DFT results

Al(N(CH3)2)2 adsorbed on Al/Ru-terminated RuAl(110) / rev-vdW-DF2 / minimum adsorbate–surface Al–Ru distance: 2.50 Å / minimum Al(ads)-Al(surf) bond distance: 2.66 Å / minimum adsorbate–surface N–Ru distance: 2.32 Å / maximum C–H bond distance in the adsorbate: 1.18 Å / maximum Al–N bond distance in the adsorbate: 1.91 Å / maximum C–N bond distance in the adsorbate: 1.47 Å